Computed values

| Crystal | Symmetry | System | Theory | Remark | Result |
|---|---|---|---|---|---|
| HCl_ads → Cl_ads + H_ads on Ni₂Al₃(10-11), Al-terminated | - | - | r2SCAN+rVV10//rev-vdW-DF2 | not checked against measurements | ΔE_rxn (species adsorbed separately) -2.38 eV |
| amorphous gallium-zinc oxide (2:1 Ga:Zn) | - | O atom (bonded to 2 Ga and 1 Zn at 1.80 to 1.95 Å), defect-free, melt-quenched sample 4 | LAK on r2SCAN geometries | such values missed their lab check; a learned potential made the glass | nuclear quadrupole coupling constant C_Q of ¹⁷O 5.32 MHz |
| bimolecular oxidative-addition reaction between Ir(CH₂CHCH₂)(CO)₃(g) and H₂O(g) producing IrH(CH₂CHCH₂)(OH)(CO)₃(g) | - | - | ωB97M-V//ωB97X-D3(BJ) | this method missed its lab check on transition metals' reaction enthalpies | 298 K reaction enthalpy 64.8 kJ/mol; Gibbs free energy of reaction at 100 °C and 1 bar 114.3 kJ/mol; Gibbs free energy of reaction at 200 °C and 1 bar 127.7 kJ/mol; Gibbs free energy of reaction at 300 °C and 1 bar 141.1 kJ/mol; Gibbs free energy of reaction at 400 °C and 1 bar 154.2 kJ/mol |
| RhSi | No. 62 | interstitial Ar atom, lowest-energy site, Ar kicks out Si and occupies its site, Ar coordinated by 4 Rh and 3 Si, host Si displaced off-lattice | r2SCAN meta-GGA | - | shortest argon-rhodium distance 2.29 Å; shortest argon-silicon distance 2.50 Å; off-center displacement of Ar from the vacancy at the nearest ideal Si site 0.66 Å |
| Bi diffusion along the Cu(111)/N-terminated WC-type TaN(0001) coincidence interface | - | surface cell ratio 4:3, misorientation 30°, ε1 = -0.6% and ε2 = -0.6% in TaN | DFT (PBEsol) | the same calculation in r2SCAN missed its lab check; an idealized interface | excess energy of Bi on a substitutional site over the most favorable Bi configuration there 0.15 eV; energy of the Bi_Cu–V_Cu pair relative to the most stable Bi state there 0.00 eV |
| amorphous mixed oxide of indium, gallium and zinc in the atomic proportions 4:2:3 | - | In atom (bonded to 5 O; to 6 O without the defect; 2.58 Å from the defect) at an O vacancy (charge +2; the missing O was bonded to 4 In; nearest metals In at 2.3 Å, In at 2.5 Å, In at 2.6 Å, Zn at 3.2 Å and In at 3.4 Å) | r2SCAN meta-GGA | not checked against measurements; a learned potential made the glass; without the cell's charged background, about 0.2 eV higher per unit of positive charge; with the core hole its sign may differ | initial-state contribution to the In 1s binding energy shift from the average over In atoms in the defect-free film -0.35 eV; initial-state indium 1s core-electron binding energy minus that of the same atom without the defect 0.29 eV |
| clean MgO(100) | - | reaction MgCl2(N2H4)2* + 2 H* (on O) → Mg vacancy holding 2 H + MgCl2(N2H4)2(g) at a top Mg atom (originally bonded to 5 O), 1.41 nm^2 surface supercell | r2SCAN+rVV10 | not checked against measurements; a state may be metastable | E_des of the etch product 3.03 eV |
| threefold-coordinated Ge with a dangling bond, bonded to two Ge and one Si, near the interface of SiO₂ on strain-relaxed Si₀.₂₅Ge₀.₇₅(001) | - | 0.5 Å into the Si0.25Ge0.75 from interface 2, total charge 0, reaction: Ge• + NH3 → Ge-NH2 + H | HISS | one path at one site in one model; the bonds that change differ from those named; the released atom ends up bonded, not free; an end point may not be fully relaxed; not checked against measurements | E_a,rev 0.64 eV |
| α-cristobalite SiO2(101) with 4.9 single silanols per nm² | - | band of the Si-O stretch of O bonded to Hf and Si (mixed with the Hf-O stretch of O bonded to Hf and Si; one mode per cell) at the reacting site before the step O-HfCl3* + NH3 → O-HfCl2(NH2)* + HCl (earlier: HfCl4 binds at O-H and loses Cl as HCl), 1.6 nm² cell | DFT (PBEsol) | not checked against measurements; rough, from few k-points | infrared intensity per cell, sum of the two in-plane polarizations 210 km/mol |
| dissociation of adsorbed CoH(PF₃)₄ into Co(PF₃)₄* and H* on Si-terminated CoSi₂(111) bearing 4.0 CH₃ per nm² | - | cell cross-section 1.49 nm^2 | harmonic transition-state theory on r2SCAN+rVV10//rev-vdW-DF2 | the same calculation in rev-vdW-DF2 missed its lab check on clean surfaces' barriers; the saddle has no imaginary mode on a rigid slab; may be too fast, as any rise to the separated fragments isn't counted | decadic logarithm of the forward rate coefficient in s⁻¹ at 200 °C 7.7; decadic logarithm of the forward rate coefficient in s⁻¹ at 300 °C 8.6; decadic logarithm of the forward rate coefficient in s⁻¹ at 400 °C 9.1; log10 of the reactive uptake coefficient at 300 °C, excluding site blocking by the layer -5.6 |
| reaction IrCp(CO)2* → IrCp(CO)* + CO* on Ir(111) precovered with 3.7 NH per nm² | - | cell cross-section 1.61 nm^2 | harmonic transition-state theory on r2SCAN+rVV10//rev-vdW-DF2 | the same calculation in rev-vdW-DF2 missed its lab check on clean surfaces' barriers; an adsorbate's ring lies on the surface, and has nearly left its metal; the layer has a lower arrangement that the search missed; the search may have missed a lower arrangement of the layer; may be too fast, as any rise to the separated fragments isn't counted | decadic logarithm of the forward rate coefficient in s⁻¹ at 200 °C 8.1; decadic logarithm of the forward rate coefficient in s⁻¹ at 300 °C 8.9; decadic logarithm of the forward rate coefficient in s⁻¹ at 400 °C 9.5 |
| β-Si₃N₄ | No. 176 | vacancy–Ti defect pair (v_{N}–Ti_{Si}), most stable configuration of each charge state | DD-r2SCAN | not checked against measurements | (+/0) CTL above the VBM 2.32 eV; pressure coefficient of the energy separation from the VBM up to the (+1/0) level 5 meV/GPa; pressure coefficient of the depth of the (+1/0) charge transition level below the conduction band edge 10 meV/GPa |
| H/Ru(0001) (1 ML, fcc hollow) | - | C atom (in a molecule with no bond to the surface; bonded to 2 H, N and C; one of 2 alike) of intact adsorbed trimethyl(pyrrolidino)silane, areal coverage of 0.99 per square nanometer | r2SCAN ΔSCF on r2SCAN+rVV10 geometries | not checked against measurements; the hole is probably overscreened in this small cell | core-level C 1s binding-energy shift (relative to C bonded to 2 H, N and C in gaseous SiMe3(NC4H8), after adding the adsorbate-free surface's work function) -1.03 eV; final-state (screening) part of the C 1s shift (relative to C bonded to 2 H, N and C in gaseous SiMe3(NC4H8), after adding the adsorbate-free surface's work function) -1.60 eV |
| H₂O adsorbed on the Al/Ru-terminated RuAl(110) surface | - | - | RPBE//rev-vdW-DF2 | the same calculation in rev-vdW-DF2 missed its lab check | adsorption energy (negative values indicate binding) -0.18 eV |
| hydroxyl-terminated hexagonal La₂O₃(0001) with a surface OH density of 10.0 nm⁻² | - | surface O atom (bonded to H and 3 La; 0.3 Å below the adsorbate-free surface's top heavy atom) beside the adsorbed product of the step O-H* + TaCl5 → O-TaCl4* + HCl, areal coverage of 0.83 per square nanometer | HSE06 ΔSCF on r2SCAN+rVV10 geometries | its lab check passed, but had no case like this; one of several forms of this termination; the surface is metastable, as it has a lower form; the substrate's O line converged slowly; the product may have lower forms; a little less sure, as it converged slowly | ΔE_B(O 1s) relative to the substrate line 2.13 eV |
| reaction CoCp(CO)2* → Co(CO)2* + (Cp)* on Co/Si-terminated CoSi(100) precovered with 6.4 Cl per nm² | - | cell cross-section 1.56 nm^2 | harmonic transition-state theory on rev-vdW-DF2 | this method missed its lab check on clean surfaces' barriers; the surface itself rearranges; the layer rearranges into a higher form than its reference, and a lower one may exist; DFT didn't follow the whole path; may be too fast, as any rise to the separated fragments isn't counted | decadic logarithm of the forward rate coefficient in s⁻¹ at 200 °C -3.2; decadic logarithm of the forward rate coefficient in s⁻¹ at 300 °C -0.3; decadic logarithm of the forward rate coefficient in s⁻¹ at 400 °C 1.7 |
| fluorinated monoclinic HfO2(001), with 7.6 bridging F per nm² | - | surface Hf atom (bonded to 4 O and 2 F, and to Cl of the adsorbate; 0.9 Å below the adsorbate-free surface's top heavy atom) beside reacted SiCl4 (split into Cl3Si (on Hf and O) and Cl (on Hf)), coverage 0.95 per nm² | HSE06 ΔSCF on r2SCAN+rVV10 geometries | its lab check passed, but had no case like this; one of several forms of this termination; the surface is metastable, as it has a lower form; other products may be lower; less sure for a transition metal in a compound | ΔE_B(Hf 4f7/2) relative to the substrate line 0.66 eV |
| ordered Mg₀.₇₅Cd₀.₂₅Te | No. 215 | Pt substituting for Cd, alloy with ordered site occupancies | HSE06 hybrid DFT | - | maximum stable charge state 1 e; lower limit of the stable charge states -2 e |
| F-covered GaN(0001) having three F atoms for each four uppermost Ga, at an adsorbed HF coverage of 3.8 nm⁻² | - | 1.05 nm^2 surface supercell | rev-vdW-DF2//r2SCAN+rVV10 | a rebuilt layer, which a real surface needn't reach; the polar slab has an unscreened field | change in the vacuum level from the unmodified surface, with potentials aligned deep in the slab -0.77 eV |
| SnAu | No. 194 | (0001) cleavage, isostructural with NiAs, split between atomic planes initially 1.40 Å apart, exposing Sn on one face and Au on the opposite face | r2SCAN+rVV10 on r2SCAN geometries | not checked against measurements | rigid decohesion energy (sum over both surfaces, no relaxation) 2.44 J m-2; ideal cleavage strength (rigid separation, estimated at the opening where the r2SCAN stress peaks) 13.0 GPa |
| 4H-SiC | No. 186 | Cl substituting for C, 4H phase, 1×10²⁰ cm⁻³ defects on C h sites, charge state -1, without free-carrier scattering, orientationally averaged | PBEsol (partly with r2SCAN force constants) + T-matrix and Boltzmann transport | the same calculation in r2SCAN missed its lab check on dopants that give free carriers; the defect's scattering is probably a little low; from a small supercell, whose images affect the defect strongly | phonon thermal conductivity k_ph at room temperature for a Casimir length of 20 nm 22.1 W/m-K; phonon thermal conductivity k_ph at room temperature for a Casimir length of 100 nm 43.7 W/m-K; phonon thermal conductivity k_ph at room temperature for a Casimir length of 1000 nm 83.0 W/m-K |
| non-crystalline Al₂O₃ layer over a non-crystalline InGaZnO₄ underlayer | - | O vacancy with added H (charge +3; 1.6 Å into the amorphous InGaZnO4 from the interface; nearest its centre are H at 0.0 Å, O at 1.0 Å and Zn at 2.5 Å) in a stack | PBEsol on HSE06 geometries | atoms' shifts narrowly missed their lab check; one small model of the interface; includes a wider rearrangement of the stack; an unsure alignment; atoms move off their sites; the passivant doesn't stay bonded at the defect | defect-induced initial-state ΔE_B(O 1s) for one atom at a distance of 3.4 Å from the defect center 0.53 eV; defect-induced initial-state ΔE_B(Ga 2p) for one atom at a distance of 3.4 Å from the defect center 0.59 eV; defect-induced initial-state ΔE_B(In 3d) for one atom at a distance of 3.4 Å from the defect center 0.67 eV; defect-induced initial-state ΔE_B(O 1s) for one atom at a distance of 3.6 Å from the defect center 1.19 eV |
| amorphous InGaZnO4 with 6.9 OH per nm² | - | surface O atom (bonded to H and In, and to Pt of the adsorbate; level with the adsorbate-free surface's top heavy atom) beside intact adsorbed Pt(MeCp)Me3, coverage 0.86 per nm² | r2SCAN+rVV10 | one small patch, and a learned potential made the glass; the surface is metastable, as it has a lower form; partly dissociated, with a bond stretched by over 18%; a bond of the surface opens | O-H bond distance 0.97 Å; O-In bond distance 2.10 Å; O–Pt bond length to the adsorbate 2.24 Å |
| the aqueous cleavage of the Si-O bond of SiF3-OSi(OH)F2 (a cluster model of SiO2) by water (helped by H3PO4) | - | 3 further explicit waters, etchant at 1 mol/L, associative path | ωB97M-V/C-PCM//B3LYP-D4 | this method missed its lab check; in ωB97M-V/SMD it lies below a neighboring minimum, so is no barrier from that side | Gibbs energy ΔG of transition state 3 (hydrogen transfer step) with respect to infinitely separated reactants at 25 °C 40.7 kJ/mol |
| initially bare Rh(111), after adsorbing 8.0 Br per nm² | - | 0.75 nm² cell | RPBE//r2SCAN+rVV10 | r2SCAN+rVV10 missed its lab check on level shifts; r2SCAN+rVV10's magnetism here may be an artefact | φ 4.99 eV; work-function difference, modified minus unmodified surface 0.00 eV |
| bare wurtzite ZnO(10-10) | - | ordered monolayer of the alcohol C18H38O (R-OH → RO* + H*, R = octadecyl, H* on a surface anion) | rev-vdW-DF2 | not checked against measurements; a small difference, which magnifies errors; at one density or more, protons moved, so the layer isn't quite the equation's product | ΔE_rxn per additional molecule for a coverage change from 2.98 to 3.98 nm⁻² (exothermic if negative) -2.9 eV; ΔE_rxn per additional molecule for a coverage change from 3.98 to 4.47 nm⁻² (exothermic if negative) -3.0 eV |
| HfZrO4 | Pc | La on Zr's site next to N on O's site, an ordered alloy, in its lowest form at each charge | r2SCAN meta-GGA | not checked against measurements | lowest principal value of the defect elastic dipole, q = +2, Fermi energy at the valence-band maximum (expansion positive) 18.2 eV; intermediate principal value of the elastic dipole tensor (positive = expansive) for charge state +2, Fermi level at the VBM 23.9 eV; largest principal value of the elastic dipole tensor in charge state +2 with the Fermi level at the VBM (positive for lattice expansion) 32.1 eV |
| amorphous mixed oxide of indium, gallium and zinc in the atomic proportions 2:1:1 | - | O atom (bonded to 2 In and 1 Ga; 2.85 Å from the defect) at an O vacancy (charge 0; the missing O was bonded to 1 In, 2 Ga and 1 Zn; nearest metals Ga at 1.6 Å, Ga at 1.6 Å, In at 2.2 Å, Zn at 2.4 Å and In at 3.7 Å) | HSE06 on r2SCAN geometries | such values missed their lab check; a learned potential made the glass | nuclear quadrupole coupling constant C_Q of ¹⁷O 4.69 MHz |
| WC | No. 187 | WC-type, uniaxial tension along [10-11], other stress components relaxed | r2SCAN meta-GGA | - | volume change at 1% tensile strain 0.6 %; volume change at 2.5% tensile strain 1.5 %; volume change at 5% tensile strain 3.0 %; volume change at 7.5% tensile strain 4.5 %; volume change at 10% tensile strain 5.9 %; volume change at 12.5% tensile strain 7.2 % |
| initially bare Co(0001), after adsorbing 19.0 Cl per nm² | - | 0.63 nm² cell | r2SCAN+rVV10 | a lower structure may exist; a rebuilt layer, which a real surface needn't reach | mean net atomic charge (Bader) of added Cl with 2 Co neighbors -0.57 e; r(Cl-Co), average bond length for added Cl atoms bonded to 2 Co 2.284 Å |
| reaction Si₃H₈* → SiH₃SiH₂* + SiH₃* on Si-terminated NiSi₂(111) precovered with 1.7 PF₃ per nm² | - | cell cross-section 1.15 nm^2 | harmonic transition-state theory on optB88-vdW//rev-vdW-DF2 | the same calculation in rev-vdW-DF2 missed its lab check on clean surfaces' barriers; an adsorbed state may be short-lived; only an estimate, as no saddle converged | log10 of the site-normalized backward rate constant in s⁻¹ at unit coverages, 300 °C -5.9 |
| Ga dangling bond (backed by two As and one O) with added OH near the interface of Al2O3 on Ga-terminated GaAs(001) | - | interface 2: GaAs(001)/Al₂O₃, lower GaAs face, cation termination, 0.5 Å into GaAs | HSE06 hybrid DFT | one site in one model; shallow levels aren't counted; a lower structure may be missing | lowest-energy charge state over the entire GaAs bandgap 0.00 e |